BiCuO₂ [C2/m] by r2SCAN → bismuth electric field gradient (V_zz) -37.7 ×10²¹ V/m², η_Q(Bi) 0.40, Bi NQCC (absolute value) 385 MHz, Bi NQR frequency ν_NQR (highest line) 63.3 MHz
Cu₉GaAl₂ [P4/mmm] by r2SCAN → aluminum electric field gradient (V_zz) 0.10 ×10²¹ V/m², η_Q(Al) 0.00, Al NQCC (absolute value) 0.345 MHz, Al NQR frequency ν_NQR (highest line) 0.103 MHz